DFT results

Calculations on ordered GaSe₀.₅S₀.₅ (R3m) ((0001) plane strained biaxially by +2%) with PET-OMAD-S+D3(BJ) (machine-learned potential) yield a volume of 22.0 Å³ per atom.
Calculations on ordered Si₀.₅Ge₀.₅S₂ (P2₁) with HSE06+D3(BJ) yield a volume of 22.5 Å³ per atom.
With BEEF-vdW, we obtain for ordered Al₀.₅In₀.₅Se (Cm) a volume of 24.5 Å³ per atom.
Calculations on ordered In₀.₂Al₀.₈P (I4̄m2) with DFT-PBEsol yield a volume of 21.4 Å³ per atom.
Calculations on ordered In₀.₂₅Al₀.₇₅As (P3m1) with DFT-PBEsol yield a volume of 24.1 Å³ per atom.
Calculations on K₂TlPO₄ (I4̄2m) with AM05 yield a volume of 18.1 Å³ per atom.
Calculations on Cu₂CdGeS₃Se (Cm) with DFT-HSE06 yield a volume of 20.9 Å³ per atom.
Calculations on CaPtSiGe2 (I4mm) (-1.2% biaxial strain in the (110) plane) with DFT-PBEsol yield a volume of 18.6 Å³ per atom.